First-principles data

Crystal	Symmetry	Method	E_g (r2SCAN+SOC) [eV]	experiment
triclinic MoNa4O5	P-1, No. 2	r2SCAN + SOC	3.27	-
monoclinic C15H23NO	C2, No. 5	r2SCAN + SOC	4.14	-
Cu2CdSiSe4	I-42m	r2SCAN + SOC	0.71	-
YBiO4	P21/c	r2SCAN + SOC	1.41	-
LiBaAcO3	Cmcm	r2SCAN + SOC	3.14	-
artroeite (AlF3H2O2Pb)	-	r2SCAN + SOC	4.63	-
orthorhombic BrClORb4	Cmcm, No. 63	r2SCAN + SOC	0.89	-
half-Heusler GeHfPt	F-43m, No. 216	r2SCAN + SOC	1.16	-
rhombohedral As2CsCu3Rb2	R-3m, No. 166	r2SCAN + SOC	1.51	-
rhombohedral As2Ba2O8Pb	R-3m, No. 166	r2SCAN + SOC	4.02	-
monoclinic HfNa2SSe2	C2/m, No. 12	r2SCAN + SOC	1.91	-
orthorhombic AlLuO3	Cmcm, No. 63	r2SCAN + SOC	4.07	-
orthorhombic MgNb2O12Pb4Ti	Pmm2, No. 25	r2SCAN + SOC	2.83	-
trigonal Cl6CsSbSr	P312, No. 149	r2SCAN + SOC	3.55	-
triclinic C12H14N4O3	P-1, No. 2	r2SCAN + SOC	4.06	-
rhombohedral As2Se2Te	R-3m, No. 166	r2SCAN + SOC	0.30	As2Se2Te (amorphous): optical gap 1.01 eV (optical absorption edge)
KB21H18	C2	r2SCAN + SOC	4.67	-
tetragonal GaHf2Pt2Sb	I-42d, No. 122	r2SCAN + SOC	0.99	-
cubic At2Ra	Fm-3m, No. 225	r2SCAN + SOC	2.62	-
triclinic C12H10N2O7S2Zn2	P-1, No. 2	r2SCAN + SOC	2.36	-
orthorhombic Ba2P2Zn	Ibam, No. 72	r2SCAN + SOC	0.89	-
monoclinic C6H10Cl6O2	P21/c, No. 14	r2SCAN + SOC	3.90	-
monoclinic As2BaO8Sn	C2/m, No. 12	r2SCAN + SOC	3.67	-
triclinic Au2F6Pd	P-1, No. 2	r2SCAN + SOC	0.51	-